Calculated properties

* selenium–indium neutral-atom pair in isolation, lowest electronic state found, unrestricted calculation: scalar-relativistic Hartree-Fock (remark: the basis may hold a barely bound electron too tightly; unlike r2SCAN's) net number of unpaired electrons at 0.4 Å 3
* NTi (space group Fm-3m, #225), [111] tensile test at a constant confining pressure of 4 GPa, other stresses relaxed, stress and strain measured from the hydrostatically compressed state: DFT (r2SCAN) (remark: past the first instability in r2SCAN) transverse strain ε_[1-10] under an applied tensile strain of 17.5% -3.1 %, transverse strain ε_[1-10] under an applied tensile strain of 20% -3.4 %, transverse strain ε_[1-10] under an applied tensile strain of 22.5% -3.6 %, transverse strain ε_[1-10] under an applied tensile strain of 25% -3.8 %, transverse strain ε_[1-10] under an applied tensile strain of 27.5% -3.9 %, transverse strain ε_[1-10] under an applied tensile strain of 30% -4.0 %
* chlorine on Al sites in the NiAl(110) / Si-terminated 3C-SiC(111) coincidence interface, one solute per 1.16 nm² of interface, lattice-matched at 10:14 surface cells with a 10.9° twist, mismatch strain of 1.4% and -0.6% taken up by SiC: DFT-PBEsol (remark: the same calculation in r2SCAN missed its lab check; an idealized interface, with no sites tried inside the SiC) Rice-Wang embrittlement energy per solute atom, signed negative for embrittlers and positive for cohesion enhancers, solute ending up on the NiAl fracture surface -1.11 eV
* Si2H6* → SiH3SiH2* + H* on Rh(111) precovered with 4.0 Cl/nm², 1.01 nm² of surface per periodic cell: harmonic transition-state theory on rev-vdW-DF2 (remark: this method missed its lab check on clean surfaces' barriers; it may split as it lands; the saddle is mainly another motion than the bond's breaking) log10(kf/s⁻¹) at 200 °C 11.4, log10(kf/s⁻¹) at 300 °C 11.5, log10(kf/s⁻¹) at 400 °C 11.5
* YIrSi (space group Pnma), r2SCAN structure, axes b < a < c: r2SCAN + spin-orbit coupling + Boltzmann transport with a constant mean free path (remark: the same calculation in r2SCAN missed its lab check; the mean Hall coefficient's sign depends on the scattering that is assumed) ordinary RH at 295 K (H ∥ a, low-field limit, negative if electron-like) 3.07 ×10⁻¹⁰ m³/C, initial slope dρ_H/dB of the ordinary Hall resistivity for B ∥ b at 295 K (negative if electron-like) 2.24 ×10⁻¹⁰ m³/C, ordinary part of the weak-field Hall coefficient at 295 K for H//c (RH < 0 if electron-like) -8.26 ×10⁻¹⁰ m³/C, direction-averaged ordinary low-field Hall coefficient RH at 295 K (negative for electrons) -0.985 ×10⁻¹⁰ m³/C
* amorphous In2O3, O atom (bonded to 4 In at 2.05 to 2.34 Å), defect-free, quenched sample 1: HSE06 on r2SCAN geometries (remark: such values missed their lab check; a learned potential made the glass; the sign means little, as η is near 1) C_Q (e²qQ/h) of ¹⁷O 3.35 MHz
* amorphous In-Ga oxide (In:Ga = 1:1), In atom (bonded to 5 O and 1 H; to 6 O without the defect; 2.00 Å from the defect) at interstitial H (charge -1; as H on metal; nearest metals Ga at 1.7 Å, In at 2.0 Å, Ga at 2.7 Å, In at 3.3 Å and In at 3.3 Å): HSE06 on r2SCAN geometries (remark: such values missed their lab check, which had only other elements; a learned potential made the glass; usually not the lowest form at this charge) QCC C_Q for In-115 -355 MHz
* amorphous indium gallium zinc oxide with an atomic ratio of In:Ga:Zn = 3:1:2, Zn atom (bonded to 4 O at 1.94 to 1.99 Å), quenched sample no. 4, free of defects: DFT (r2SCAN) (remark: such values missed their lab check; a learned potential made the glass) QCC C_Q for Zn-67 11.4 MHz, asymmetry parameter of the nuclear quadrupole interaction 0.42